Calculated properties

[r2SCAN+D3(BJ)] MgPd5Ga intermetallic [P4/mmm, No. 123], neutral missing Pd atom (v_{Pd}) (11-fold site), 28 atoms/cell: D(E) averaged from about 0.4 eV below to about 0.4 eV above E_F = 0.526 states/eV per atom
[HSE12s] Heusler AlCu2Hf, neutral missing Al atom (v_{Al}), 32 atoms/cell: D(E) averaged from about 0.4 eV below to about 0.4 eV above E_F = 0.261 states/eV per atom